Calculated properties

SiH3F on Si-terminated MnP-type RhSi(011), axes b < a < c by rev-vdW-DF2 (remark: this method missed its lab check; some starts fell apart, so it may be short-lived) -> adsorption energy ΔE_ads (exothermic negative) -0.68 eV, formation energy w.r.t. HF(g) + SiH4(g) + H2(g) -1.78 eV
amorphous HfO2 surface with an OH density of 6.7 nm⁻², reaction O-H* + MoCl5 → O-MoCl4* + HCl at a full inhibitor layer of ethanol (bound by EtOH + OH* → C2H5O* + H2O; 5.9 per nm²), less one molecule per cell,, 1.19 nm² surface unit cell, gas-phase pressure of 10 Pa by transition-state theory on HSE06-D3(BJ)//r²SCAN+rVV10 (remark: not checked against measurements; from a constrained structure, not a true saddle; its electronic state is in doubt; one patch of a glass that a learned potential made; with estimated vibrations) -> activation energy of the reaction from the adsorbed state, from the local Arrhenius slope at 400 °C 0.11 eV, log10 of the forward rate constant from the adsorbed state (s⁻¹) at 400 °C 9.9
gaseous InMe(SiMe3), name: methyl(trimethylsilyl)indium by ωB97M-V//ωB97X-D3(BJ) -> weight of In-centered 5p orbitals in the vertical-ionization hole orbital 50 %, weight of In-centered 5s orbitals in the vertical-ionization hole orbital 16 %, weight of Si-centered 3p orbitals in the vertical-ionization hole orbital 10 %, weight of C-centered 2p orbitals in the vertical-ionization hole orbital 9 %, portion of the vertically ionised orbital falling outside the shells occupied in the free atoms 8 %, root-mean-square radius of the orbital emptied on vertical ionisation 2.2 Å
rhodium [Fm-3m], suspended (111)-oriented film, 1.76 nm in thickness,, slab of 8 atomic layers, ordered F adlayer (8 atoms/nm²) on the top surface by PBEsol on rescaled r²SCAN geometries (remark: this method missed its lab check on elements' work functions) -> WF (avg. of top and bottom faces) 5.96 eV
the reaction AlH2(CH2CHCH2)* → AlH2* + CH2CHCH2* on Al/Co-terminated CoAl(110) by optB88-vdW//rev-vdW-DF2 (remark: the same calculation in rev-vdW-DF2 missed its lab check) -> reaction barrier measured from the adsorbed reactant 0.62 eV, saddle-point energy with respect to the gaseous reactant -2.82 eV
gas-phase ligand exchange AlH(CH3)2 + AlH3 → AlH2(CH3) + AlH2(CH3) by CCSD(T)//ωB97X-D3(BJ) (remark: not checked against measurements) -> enthalpy of reaction at 298 K 0.3 kJ mol⁻¹
manganese–technetium neutral-atom pair in isolation, Mn → Tc (at rest), vs. E_lab, classical scattering on the repulsive part of V(r), lowest state found by scalar-relativistic r²SCAN (remark: not checked against measurements) -> S_n at 156 eV 254 eV Å², S_n at 468 eV 501 eV Å², S_n at 1561 eV 970 eV Å², S_n at 4683 eV 1530 eV Å²
amorphous In-Ga-Zn-O (In:Ga:Zn = 1:3:6), Zn atom (bonded to 5 O at 1.92 to 2.49 Å), defect-free, melt-quenched sample 2 by HSE06 on r²SCAN geometries (remark: such values missed their lab check; a learned potential made the glass) -> C_Q(⁶⁷Zn) 20.7 MHz
pristine Ru(0001), reaction Ru(cymene)(chd) → C16H21Ru* + H* (by C-H scission; Ru(cymene)(chd) = (1,3-cyclohexadiene)(p-cymene)ruthenium), 1.01 nm² surface unit cell, gas-phase pressure of 10 Pa by transition-state theory on optB88-vdW//r²SCAN+rVV10 (remark: r2SCAN+rVV10 missed its lab check on sticking probabilities; a higher saddle may lie on the way; crowded by its periodic images; with estimated vibrations) -> log10(k_rev/s⁻¹) at 250 °C 4.5, log10 of the reactive uptake coefficient at 250 °C 0.0
a-Si3N4 with 4.3 NH2/nm² and 4.3 NH/nm², reaction N-[C4H8O]* + HfI4 → N-HfI3* + [C4H8O]I* at a full inhibitor layer of butanal (bound by butanal → C4H8O*; 0.9 per nm²), 1.16 nm² surface unit cell, gas-phase pressure of 10 Pa by transition-state theory on r²SCAN+rVV10 (remark: not checked against measurements; an unconfirmed saddle; its edge-sharing tetrahedra may be unusually reactive; one patch of a glass that a learned potential made; the product can fall back, so it assumes a further step that takes 1 s; the slab has a lower form; with estimated vibrations) -> base-10 logarithm of the per-site net rate in s⁻¹ at 150 °C, assuming no competing reactions -2.0, base-10 logarithm of the per-site net rate in s⁻¹ at 250 °C, assuming no competing reactions -1.6, base-10 logarithm of the per-site net rate in s⁻¹ at 350 °C, assuming no competing reactions -2.5
Ge–Si bond cleavage in GeH2(SiH3)-SiH3 (a cluster model of SiGe) by HCl in aqueous solution, 3 extra explicit H2O, [preassociated etchant] = 1 M, direct route, no adduct by r²SCAN-D4/SMD//B3LYP-D4 (remark: this method missed its lab check; ωB97M-V's barriers for Ge and SiGe are far above those from measured etch rates) -> Gibbs free energy of activation ΔG‡ at 25 °C for the greatest climb from the reactants or any previously reached minimum 154.5 kJ mol⁻¹, log10 k (Eyring, per bond, k in s⁻¹, 25 °C, 1 M preassociated etchant) -14.3
the Cu adatom on Al-terminated θ-CuAl2(211), ideal cut, lowest-energy termination by r2SCAN meta-GGA (remark: not checked against measurements; a lower path may exist; this ideal face wouldn't be stable in equilibrium) -> Vineyard frequency prefactor, [-111] crossing hop 430 THz, abs(ν‡), imaginary mode at the transition state, across [-111] 1.5 THz
gaseous Hf(MeCp)2⁻, anion of: bis(methylcyclopentadienyl)hafnium by ωB97M-V//ωB97X-D3(BJ) (remark: more diffuse functions might bind the anion more) -> spin multiplicity of the ground state 4
amorphous organosilicate dielectric (SiCOH) containing one -CH3 group per silicon atom (simulated as Si22C22O33H66), one H2O molecule, at the bottleneck of one simulation cell, centered 1.65 Å from the nearest atom of the unperturbed glass, shortest guest–host contact H···H 2.07 Å by transition-state theory on r²SCAN+rVV10 (remark: not checked against measurements; the glass is a bond-switching model; a lower path may be missing; uncertain by an order of magnitude or more; a real film may be far more permeable) -> cell-specific log10 permeability (mol/(m s Pa), dilute gas, T = 200 °C) -13.9, cell-specific log10 permeability (mol/(m s Pa), dilute gas, T = 400 °C) -14.0
w-GaN with Zn at 18.8% of the metal sites and charge-balancing vacancies at 6.25% of the N sites, 0 GPa, Ga39Zn9N45 quasirandom supercell, single configuration by r²SCAN+rVV10 (remark: not checked against measurements) -> longitudinal acoustic velocity along c (open circuit) 7.42 km/s
amorphous indium-zinc oxide (1:1 In:Zn), nearest metal to an H on metal at interstitial H (charge -1) by LAK ΔSCF on r²SCAN geometries (remark: not checked against measurements; a learned potential made the glass; without the cell's charged background, about 0.2 eV higher per unit of positive charge; some sites include a lasting rearrangement of the glass; most sites probably have a lower form) -> average In 3d binding energy shift for 6 sites occupied by In, with respect to the In average in the defect-free film -0.11 eV, lowest shift in In 3d core-electron binding energy (ΔCEBE) among 6 indium sites, measured from the indium mean in the defect-free film -0.47 eV, In 3d binding energy minus its mean over In atoms in the defect-free film, highest of 6 sites where the atom in question is In 0.43 eV
gaseous In(SiMe3)Cl2, name: dichloro(trimethylsilyl)indium by ωB97M-V without VV10//ωB97X-D3(BJ) -> dipole moment μ 5.88 D
the gas-phase dissociative ionization e⁻ + BH(NH2)2 → BH(NH2) + NH2⁺ + 2 e⁻ by ωB97M-V//ωB97X-D3(BJ) (remark: not checked against measurements) -> thermochemical threshold E_th(0 K) 16.69 eV
bimolecular surface reaction of N(CH3)2 and H2O2 adsorbates to HN(CH3)2 and OOH adsorbates on the (110) face of tungsten by harmonic transition-state theory on r²SCAN+rVV10//rev-vdW-DF2 (remark: the same calculation in rev-vdW-DF2 missed its lab check on barriers; only an estimate, as no saddle converged; a reactant or product has no intact minimum) -> log10 of the reverse rate constant in s⁻¹ at 300 °C, per site at unit coverages 7.1
amorphous In-Ga-Zn-O (In:Ga:Zn = 5:1:3), O atom (bonded to 4 In; 3.90 Å from the defect) at an O vacancy (charge 0; the missing O was bonded to 4 In; nearest metals In at 1.8 Å, In at 2.2 Å, In at 2.3 Å, In at 2.5 Å and In at 3.7 Å) by r2SCAN meta-GGA (remark: not checked against measurements; a learned potential made the glass; with the core hole its sign may differ) -> O 1s binding energy shift in the initial-state approximation, relative to the O mean in the pristine film 0.27 eV, initial-state O 1s core-level binding energy shift relative to the same atom in the defect-free structure 0.03 eV
amorphous In-Ga-Zn-O (In:Ga:Zn = 2:3:1), O atom (bonded to 1 In, 1 Ga and 1 Zn; 3.82 Å from the defect) at an O vacancy (charge +2; the missing O was bonded to 2 Ga and 1 Zn; nearest metals Zn at 1.6 Å, Ga at 2.4 Å, Ga at 2.7 Å, Zn at 3.5 Å and Ga at 3.5 Å) by HSE06 on r²SCAN geometries (remark: such values missed their lab check; a learned potential made the glass) -> ¹⁷O QCC (C_Q) 4.00 MHz
amorphous InGaZnO4, Zn atom (bonded to 4 O; 2.78 Å from the defect) at an O vacancy holding one H (charge +1; as H on metal; the missing O was bonded to 1 Ga and 2 Zn; nearest metals Zn at 1.9 Å, Zn at 2.1 Å, Ga at 2.1 Å, Zn at 2.8 Å and In at 3.3 Å) by r2SCAN meta-GGA (remark: such values missed their lab check; a learned potential made the glass; includes a lasting rearrangement of the glass) -> C_Q(⁶⁷Zn) 8.3 MHz, η (EFG) 0.48
adsorbate-free amorphous Al2O3, MoOCl4 adsorbed, slab cell with a surface area of 1.11 nm² by rev-vdW-DF2//r²SCAN+rVV10 (remark: this method missed its lab check on desorption; one patch of a glass that a learned potential made; the adsorbed molecule has a nearly broken bond) -> non-dissociative adsorption energy (negative if bound) -2.05 eV
gas-phase bond fission of NbF3Cl2 yielding NbF2Cl2 + F by r²SCAN-D4//ωB97X-D3(BJ) (remark: not checked against measurements) -> bond cleavage energy at 0 K 5.12 eV
4H-silicon carbide, tin incorporated on the carbon sublattice (Sn_C), 4H, hexagonal C site, charge state +1, 1 unpaired electron by HSE06 hybrid DFT (remark: rough, as its electronic state depends on the k-points) -> on-site force constant of Sn along the softest direction 19.0 eV/Å², on-site IFC of Sn (intermediate axis) 24.8 eV/Å², on-site force constant of Sn along the stiffest direction 27.0 eV/Å²
bixbyite indium oxide, iron incorporated on the indium sublattice (Fe_In), S = 5/2 center of charge 0 and roughly C2 symmetry, on the In site coordinated by 6 O at 2.19 Å on average by DD-PBE0 on HSE06 geometries -> integrated spin density summed over all Fe sites 4.30 electrons, integrated spin density summed over all In sites 0.03 electrons, integrated spin density summed over all O sites 0.68 electrons
pristine Mo(110), reaction MoO2Cl2 → MoO2Cl* + Cl* at a full inhibitor layer of butyl(dimethylamino)dimethylsilane (bound by SiMe2(nBu)(NMe2) → SiC8H20N* + ½ H2; 2.0 per nm²), 1.54 nm² surface unit cell, gas-phase pressure of 10 Pa by transition-state theory on rev-vdW-DF2//r²SCAN+rVV10 (remark: not checked against measurements; an upper limit; the inhibitors move aside, over an unknown barrier; with estimated vibrations) -> log10 of the reactive uptake coefficient at 400 °C 0.0
bare NiSi(010), in the setting Pnma, whose b is the shortest axis, reaction MoCl5 → MoCl4* + Cl* at a full inhibitor layer of (dimethylamino)trimethylsilane (bound by SiMe3(NMe2) → SiC5H14N* + ½ H2; 0.9 per nm²), 1.13 nm² cell, gas at 10 Pa by transition-state theory on optB88-vdW//r²SCAN+rVV10 (remark: not checked against measurements; an unconfirmed saddle; other bonds change too; the slab has a lower form; with estimated vibrations) -> base-10 logarithm of the per-site net rate in s⁻¹ at 250 °C, assuming no competing reactions 4.1, base-10 logarithm of the per-site net rate in s⁻¹ at 400 °C, assuming no competing reactions 4.1, base-10 logarithm of the per-site net rate in s⁻¹ at 550 °C, assuming no competing reactions 4.0
amorphous-phase Ga2O3, O atom (bonded to 4 Ga; to 3 Ga without the defect; 2.88 Å from the defect) at an O vacancy (charge +2; the missing O was bonded to 3 Ga; nearest metals Ga at 2.3 Å, Ga at 2.4 Å, Ga at 2.7 Å, Ga at 3.0 Å and Ga at 3.3 Å) by HSE06 on r²SCAN geometries (remark: such values missed their lab check; a learned potential made the glass; the sign means little, as η is near 1) -> ¹⁷O QCC (C_Q) 2.24 MHz
the gas-phase dissociative electron attachment e⁻ + SeBr2 → SeBr⁻ + Br by CCSD(T)//ωB97X-D3(BJ) (remark: not checked against measurements) -> thermochemical threshold E_th(0 K) -0.52 eV
O interstitial in an amorphous Ga-Zn mixed oxide (Ga:Zn = 2:1 by moles of metal), site forming a peroxide in charge state 0, one O bonded to Ga (1.89 Å) and Zn (2.22 Å), the other to Ga (1.86 Å) and Zn (2.05 Å) by HISS (remark: a learned potential made the glass; not checked against measurements, and a related check on crystals missed; a single hole may be bound too weakly; one site in one model) -> effective correlation energy U -0.84 eV
Ir(211) slab with an OH adsorbate layer, lateral cell area: 1.09 nm² by rev-vdW-DF2 (remark: at best metastable in rev-vdW-DF2) -> Φ(θ = 11.0 nm⁻²) 5.30 eV, adsorbate Bader charge, averaged over the adlayer, at 11.0 adsorbates/nm² -0.41 e